Computed values

1. monoclinic HfO2, complex formed by Ta at the Hf position and La at the Hf position, charge +1, spin 1/2, about C1 symmetry, nucleus: Ta with 7 O at 1.89 to 2.23 Å, part of the defect, 3.91 Å from the atom with the most spin: hybrid DFT (HSE06) (remark: transition-metal guests' couplings missed their lab check; the PAW potential made test molecules' isotropic parts too large; the isotropic part lacks core polarization; in a test radical the isotropic part was over 25% off the all-electron value) A_iso(¹⁸¹Ta) -0.56 MHz
2. monoclinic ZrO2, complex formed by Ta at the Zr position and Mg at the Zr position, charge 0, spin 1/2, about C1 symmetry, nucleus: Ta with 7 O at 1.87 to 2.29 Å, part of the defect, 4.26 Å from the atom with the most spin: DD-PBE0 on HSE06 geometries (remark: transition-metal guests' couplings missed their lab check; this charge is never the stable one; the PAW potential made test molecules' isotropic parts too large; the isotropic part lacks core polarization) A_iso(¹⁸¹Ta) -0.35 MHz
3. Hf1 O4 Zr1 (space group No. 7), complex formed by Ta at the Hf position and C at the O position, polar orthorhombic phase, Hf and Zr in alternate (001) planes, charge 0, spin 1/2, on the O site with 2 Hf and 1 Zr at a mean 2.11 Å, about C1 symmetry, nucleus: Ta with 1 C at 1.97 Å and 6 O at 2.04 to 2.26 Å, part of the defect, 1.97 Å from the atom with the most spin: PBEsol on HSE06 geometries (remark: transition-metal guests' couplings missed their lab check; this charge is never the stable one; much of the isotropic part may be the PAW potential's error; the PAW potential made test molecules' isotropic parts too large; the orbital term is left out, and may be large; the isotropic part lacks core polarization) A_iso(¹⁸¹Ta) -59.3 MHz